Simulation summary

1. SnZnCu2SeTe3 (space group Cm, No. 8), (010)-oriented surface, thickness t = 12.7 Å: r2SCAN mean nearest-neighbour distance 2.530 Å, film thickness measured between the outermost atomic centers 11.47 Å, shortest interatomic distance 2.340 Å
2. ZnBaSe2 (space group P4_2/m, No. 84), (101)-oriented surface, thickness t = 4.3 Å: HSE06 mean nearest-neighbour distance 2.556 Å, film thickness measured between the outermost atomic centers 2.621 Å, shortest interatomic distance 2.310 Å
3. Pd4Au (space group Immm), (001) surface, 6.9 Å film: r2SCAN mean nearest-neighbour distance 2.706 Å, film thickness measured between the outermost atomic centers 5.459 Å, shortest interatomic distance 2.700 Å
4. AlGa4N3P2 (space group C2, No. 5), (100)-oriented surface, thickness t = 15.4 Å: PBEsol mean nearest-neighbour distance 2.010 Å, film thickness measured between the outermost atomic centers 15.29 Å, shortest interatomic distance 1.848 Å
5. PtPdCaGe2 (space group I-4m2, No. 119), (100)-oriented surface, thickness t = 6.4 Å: r2SCAN mean nearest-neighbour distance 2.572 Å, film thickness measured between the outermost atomic centers 4.806 Å, shortest interatomic distance 2.401 Å
6. GaZnNi4Hf2, thin (10-10)-oriented layer, approx. thickness 10 Å, Co instead of the outermost Ni: PBEsol mean nearest-neighbour distance 2.413 Å, thickness t measured between outermost atomic centres 9.055 Å, substituent–host nearest-neighbor distance in the film 2.330 Å
7. RhPtPd4, (001) film, about 13 Å thick (on the ordered crystal's own axes), with Ni for the outermost Pd: PBEsol mean nearest-neighbour distance 2.587 Å, thickness t measured between outermost atomic centres 11.78 Å, substituent–host nearest-neighbor distance in the film 2.439 Å
8. PtSrBaSi, thin (11-20)-oriented layer, thickness t ≈ 11 Å (ordered-cell indices), K substitution at the outermost Ba sites: PBEsol mean nearest-neighbour distance 2.756 Å, thickness t measured between outermost atomic centres 9.391 Å, substituent–host nearest-neighbor distance in the film 3.385 Å